First-principles data

Calculations on the reaction O-H* + Hf(NMe2)4 → O-Hf(NMe2)3* + HNMe2 (Hf(NMe2)4 = tetrakis(dimethylamido)hafnium) at a full inhibitor layer of butanethiol (bound by BuSH + OH* → C4H9S* + H2O; 3.1 per nm²), less one molecule per cell, on amorphous Ta₂O₅ surface bearing 4.7 OH groups per nm² (1.27 nm² surface unit cell, gas-phase pressure of 10 Pa) with transition-state theory on r2SCAN+rVV10 (remark: not checked against measurements; an upper limit; one patch of a glass that a learned potential made; other bonds change too; the slab has a lower form; with estimated vibrations) yield an Arrhenius activation energy for product desorption into the gas phase at 250 °C of 1.59 eV, a log10 of the attempt frequency for desorption of the volatile product in s⁻¹ at 250 °C of 18.3 and a log10(k_des/s⁻¹) of the gaseous product at 250 °C of 2.9. Calculations on a Ti atom (bonded to 5 N at 2.00 to 2.12 Å and 1 O at 2.18 Å; bonded to the added O; 2.1 Å into the electrode from the electrode's outer plane) at O on N's site (4.2 Å into the electrode from the electrode's outer plane) in a stack of O-enriched TiN(001)/monoclinic HfO₂(010)/TiN(001) heterostructure (O excess of 3.7 nm⁻²) with r2SCAN ΔSCF (remark: atoms' shifts narrowly missed their lab check; one small model of the interface) yield a Ti 2p3/2 core-electron binding energy (CEBE) from the Fermi level, with one-line calibration to experiment of 455.12 eV and a Ti 2p core-level shift (CLS) referenced to the mean binding energy within the electrode in the absence of the defect of 0.15 eV. Calculations on MoCl5 adsorbed on a full inhibitor layer of aniline (bound by aniline → C6H6N* + H*; 1.4 per nm²), less one molecule per cell, on dried amorphous SiO2, with strained, exposed Si and 1.4 free OH per nm² (1.45 nm² cell) with rev-vdW-DF2//r2SCAN+rVV10 (remark: not checked against measurements; one patch of a glass that a learned potential made; the slab has a lower form) yield a molecular adsorption energy (negative if bound) of -0.73 eV. Calculations on the reaction SiCl2(g) + H* → SiHCl2* (insertion in a surface bond) at a surface Si atom that is rebonded to a step on H/Si(001)-(2×1) with rebonded SB-type steps (lateral cell area of 4.73 nm²) with rev-vdW-DF2//r2SCAN+rVV10 (remark: not checked against measurements) yield an energy barrier measured from the adsorbed state of 0.71 eV, a ΔETS with reactants at infinite separation as reference of 0.06 eV, a reverse activation energy of 1.85 eV and an energetic span of the reaction path (largest rise from any state to a later one) of 0.71 eV. Calculations on the gas-phase dissociative ionization e⁻ + ZrCp2Cl → ZrCp2⁺ + Cl + 2 e⁻ with B2GP-PLYP-D3(BJ)//ωB97X-D3(BJ) (remark: not checked against measurements) yield a thermodynamic threshold energy at 0 K of 10.52 eV. With PBE0-D3(BJ)//ωB97X-D3(BJ), we obtain for dissociative electron attachment to gas-phase BiCl₂ yielding BiCl⁻ + Cl (remark: not checked against measurements) a thermodynamic threshold energy at 0 K of 1.14 eV. Calculations on cleavage through a sheet of interstitial C in the (0001) plane of Co (space group P63/mmc) (4.78 C per nm² or 1 per 4 primitive cells of the plane, neutral cell, cut between atomic planes 1.98 Å apart) with r2SCAN on rescaled PBEsol geometries (remark: not checked against measurements) yield a relaxed ΔW_sep per C atom (bulk-to-surface E_seg, negative if embrittling) of 0.17 eV, a relaxed (W_sep − W_sep,pure)/W_sep,pure of 3.0 % and a relaxed work of separation W_sep (both surfaces combined) of 4.51 J m-2. With r2SCAN meta-GGA, we obtain for the B interstitial in m-HfO₂ (total spin moment of 1 μB in the +2 charge state and 0 μB in the +1 charge state, with a metastable structure in the +2 charge state) (remark: one charge is never the lowest (negative U); such values missed their lab check) a reorganisation energy λ for q = +2, starting at the q = +1 equilibrium geometry of 1.36 eV, a dimensionless Huang–Rhys coupling constant S for the defect relaxing in charge state +2 from its charge +1 geometry of 35, an effective mode energy in charge state +2, one-dimensional +2/+1 configuration coordinate of 34 meV, a reorganisation energy λ for q = +1, starting at the q = +2 equilibrium geometry of 1.33 eV, a dimensionless Huang–Rhys coupling constant S for the defect relaxing in charge state +1 from its charge +2 geometry of 33 and an effective mode energy in charge state +1, one-dimensional +2/+1 configuration coordinate of 35 meV. With DFT-LDA, we obtain for perovskite CaGeO3 (stress-free, space group Pnma, pseudocubic axes a ≤ b ≤ c, single domain at 0 K and fixed strain) a static dielectric constant along a of 17.9, a static dielectric constant along b of 17.4 and a static dielectric tensor component εcc of 17.4. With DFT-LDA, we obtain for CaTiO₃ perovskite (-1% biaxially strained (001) film, P21/m structure, pseudo-cubic axes a ≤ b, single-domain fixed-strain response at 0 K) (remark: the same calculation in r2SCAN+rVV10 missed its lab check; a very soft mode makes the permittivity uncertain normal to the film; functionals disagree over twofold along one direction; functionals disagree on whether it's polar; r2SCAN+rVV10 overestimates undoped CaTiO3's permittivity) a lowest eigenvalue of ε(0) of 94.7, an intermediate principal component of the diagonalized static dielectric tensor of 102 and a largest principal static dielectric constant of 610. With ωB97M-V//ωB97X-D3(BJ), we obtain for MoF₅(NH₂)⁺ → F⁺ + MoF₄(NH₂) in the gas phase (remark: not checked against measurements) a dissociation energy at 0 K of 10.16 eV. Calculations on tricarbonyl(trimethylenemethane)ruthenium adsorbed on a full inhibitor layer of CF3COOH (bound by CF3COOH + NH2* → C2O2F3* + NH3; 3.4 per nm²), less one molecule per cell, on a-Si₃N₄ with 4.3 NH₂/nm² and 4.3 NH/nm² (slab cell with a surface area of 1.16 nm²) with transition-state theory on r2SCAN+rVV10 (remark: not checked against measurements; one patch of a glass that a learned potential made; the slab has a lower form; with estimated vibrations) yield an activation energy for molecular desorption from the Arrhenius equation at 250 °C of 0.66 eV, a log10 A (s⁻¹), molecular desorption, 250 °C of 17.6, a decadic logarithm of the molecular desorption rate constant in s⁻¹ at 150 °C of 9.7, a decadic logarithm of the molecular desorption rate constant in s⁻¹ at 250 °C of 11.2 and a decadic logarithm of the molecular desorption rate constant in s⁻¹ at 350 °C of 12.2. With r2SCAN+rVV10, we obtain for Si2H6 adsorbed on bare β-Ga2O3(010) (coverage 0.73 per nm², intact) (remark: the surface is metastable, as it has a lower form; at best metastable, as a reacted form is lower in r2SCAN+rVV10) a deformation energy of the substrate of 0.17 eV, an adsorbate contribution to the deformation energy of 0.15 eV, an interaction energy between the deformed adsorbate and the deformed surface of -1.40 eV and a nonlocal dispersion contribution to the adsorption energy of -0.31 eV. With ωB97M-V/SMD//B3LYP-D4 with no outer waters, we obtain for the aqueous conversion of [Sn(HO2)(OH)4(H2O)]⁻ (octahedral, singlet, ligand bound by 1 O, protonated at O) to [Sn(H2O2)(OH)5]⁻ (octahedral, singlet, ligand bound by 1 OH, protonated at O and coordinated O) (balanced by liquid water; ligand, in any protonation state: peroxide) (remark: not checked against measurements) a ΔG⦵ at 25 °C of 8.7 kJ/mol. Calculations on a single Mo adatom on monolayer MoS2 under 1.5% of biaxial tension with r2SCAN+rVV10 (remark: this method missed its lab check on barriers; the adatom is metastable, as it's lower once it enters or rearranges the surface; assumes that the spin changes freely along the path) yield an adatom migration barrier for hopping in the most favourable direction of 0.326 eV. Calculations on the first transition state in the aqueous cleavage of the Nb-O bond of NbO(OH)2-ONbO(OH)2 (a cluster model of Nb2O5) by F⁻ (3 further explicit waters, etchant at 1 mol/L, a path on which the metal first binds the new group; at this point: Nb-F forms) with B3LYP-D4/C-PCM yield a Nb–O_LG distance (LG: leaving group) of 1.910 angstrom, an abs(ν_imag) of 82 cm^-1, a Nb-F distance (forming bond) of 2.936 angstrom and an angle between the forming bond and the leaving-group bond of 80 deg. Calculations on a single Mo adatom on W(110) with Au in a quarter of its top layer with transition-state theory on RPBE with r2SCAN+rVV10's prefactor (remark: not checked against measurements; the added element's arrangement is assumed; the prefactor is assumed, and may be tenfold off) yield an adatom-surface atom exchange rate per path at 25 °C of 0.014 s⁻¹, an adatom-surface atom exchange rate per path at 100 °C of 12 s⁻¹, an adatom-surface atom exchange rate per path at 250 °C of 27000 s⁻¹ and an adatom-surface atom exchange rate per path at 400 °C of 1.9e+06 s⁻¹. With ωB97M-V//ωB97X-D3(BJ), we obtain for gaseous MoCpBr2⁻ (triplet, anion of: dibromo(cyclopentadienyl)molybdenum) (remark: the singlet is spin-contaminated, so the true gap may differ much) a triplet-to-singlet electronic energy change of 0.31 eV. Calculations on gaseous TiEt2 with ωB97M(2)//PBE0-D3(BJ) yield a spin-state splitting EBS-singlet − E_triplet of 30.4 kJ/mol. Calculations on the Kr + Hf system (two neutral atoms in free space) (lowest-energy state found, with respect to the isolated atoms) with scalar-relativistic MP2 (remark: not checked against measurements) yield a V(r = 0.6 Å) of 1606.2 eV, a V(r = 0.7 Å) of 896.9 eV, a V(r = 0.8 Å) of 536.4 eV, a V(r = 0.9 Å) of 334.7 eV and a V(r = 1 Å) of 214.1 eV. Calculations on the Si/Ti-terminated (131) surface of C54-structured TiSi₂ containing one B-on-Si point defect at a depth of 2.8 Å (lattice constants ordered a < b < c) with rev-vdW-DF2 yield a signed vertical distance of B above the clean slab's top atoms of -2.88 angstrom, an off-site relaxation distance of boron of 0.07 angstrom, a shortest B–Si distance of 2.17 angstrom, a shortest B–Ti distance of 2.47 angstrom, a Bader charge on B of -0.97 e and a largest host-lattice atomic displacement u_max of 0.50 angstrom. With r2SCAN+rVV10//rev-vdW-DF2, we obtain for *RhHCl₂ → *RhCl₂ + *H on the Al/Rh-terminated RhAl(110) facet (remark: this method puts whole depositions too far uphill) a reaction energy for separately adsorbed reactants and products of -0.33 eV. With ωB97M-V with measured sublimation enthalpies, we obtain for the reaction Mo((CH3)3CN)2(N(CH3)2)2(g) + 8 CH3OH(g) → Mo(s) + 2 HN(CH3)2(g) + 8 HCHO(g) + N2(g) + 8 CH4(g) (remark: this method missed its lab check) an enthalpy of reaction at 298 K of 1.50 eV. With HSE06 on r2SCAN geometries, we obtain for shear displacement of 1/2[11̄0] across the (111) slip plane in AlSb (space group F4̄3m, cubic) (shuffle set, εxx = εyy = +2% with x and y in the slip plane) (remark: not checked against measurements) an unstable stacking energy, atoms relaxed only perpendicular to the fault plane of 1065 mJ/m². With PBEsol ΔSCF on r2SCAN+rVV10 geometries, we obtain for a C atom (in C6H18HfN3; bonded to 3 H and N; one of 6 alike) of the adsorbed product of the step Hf(NMe2)4 → Hf(NMe2)3* + NMe2* on O(2×2)/Ru(0001) surface with hcp-site O at 1/4 ML coverage (surface concentration Γ = 0.99 nm⁻²) (remark: its lab check passed, but had no case like this; the product may have lower forms) a C 1s core-level binding energy (CLBE, Fermi-level reference, aligned to one measured peak) of 285.14 eV. With CCSD(T)//ωB97X-D3(BJ), we obtain for the gas-phase dissociation SbFBr → SbBr + F (remark: not checked against measurements) an energy required to break the bond at T = 0 K of 4.31 eV. Calculations on a Zn atom (bonded to 4 O; to 5 O without the defect; 2.33 Å from the defect) at an O vacancy holding one H (charge +1; as H on metal; the missing O was bonded to 1 In and 2 Zn; nearest metals Zn at 2.0 Å, In at 2.1 Å, Zn at 2.3 Å, Ga at 2.8 Å and Ga at 3.0 Å) in am-InGaZnO₄ with r2SCAN meta-GGA (remark: not checked against measurements; a learned potential made the glass; without the cell's charged background, about 0.2 eV higher per unit of positive charge; with the core hole its sign may differ) yield an initial-state Zn 1s core-level shift (CLS) from the mean Zn binding energy in the defect-free film of 0.43 eV and a Zn 1s binding energy shift in the initial-state approximation, relative to the same atom without the defect of 0.46 eV. With BEEF-vdW on rescaled rev-vdW-DF2 geometries, we obtain for a substitutional S impurity at a lattice site 4.6 Å beneath the (110) surface of Nb (remark: the same calculation in rev-vdW-DF2 missed its lab check on pure metals) a formation energy of substitutional S on the Nb site relative to H₂S(g) − H₂(g) and Nb(s) of -0.26 eV. Calculations on the I1 stacking fault on (0001) in AlN (space group P6₃mc, hexagonal) (2×10²⁰ h⁺/cm³ in the valence band) with LDA on r2SCAN geometries (remark: not checked against measurements) yield a fault energy per unit area of 99.3 mJ/m². Calculations on the reaction CH4* → CH3* + H* on Al-terminated θ-CuAl2(001) precovered with 8.2 CH3 per nm² (lateral cell area: 1.46 nm²) with rev-vdW-DF2 (remark: the surface itself rearranges) yield a C-H bond length in the transition state (breaking bond) of 1.61 angstrom, a magnitude of the TS imaginary frequency with the slab atoms held fixed of 1247 cm^-1, a total net Bader charge of the adsorbed species in the TS geometry of -0.59 e and a ZPVE correction to the forward barrier height of -0.11 eV. Calculations on the reaction C2H5* → H* + C2H4(g) (β-hydride elimination; the group's β H atom goes to the Si atom that bore the alkyl) at two neighbouring atoms of a step's edge (Si-C2H5 and Si-H) on otherwise H-terminated 4H-SiC(0001̄) with bilayer steps (lateral cell area of 2.62 nm²) with rev-vdW-DF2//r2SCAN+rVV10 (remark: not checked against measurements) yield an activation barrier of 3.20 eV and an activation energy of the reverse reaction starting from the adsorbed products of 2.25 eV. With r2SCAN on HSE06 geometries, we obtain for a vacancy of O next to a vacancy of Si in HfSiO4 (space group I41/amd) (charge -3, spin 1/2, about Cs symmetry, nucleus: Si with 4 O at 1.62 Å, 3.64 Å from the atom with the most spin) (remark: the isotropic part lacks core polarization) a Fermi-contact hyperfine coupling a for silicon-29 of -21.1 MHz and a ²⁹Si anisotropic hyperfine parameter b (with A∥ = a + 2b) of -0.97 MHz.